Simulation summary

monoclinic C₉H₄Cl₆O₄ (P2₁, monoclinic) / r2SCAN+rVV10 / B0: 12 GPa
CaBi(BF4)F6 (P21/c) / r2SCAN / B0: 33 GPa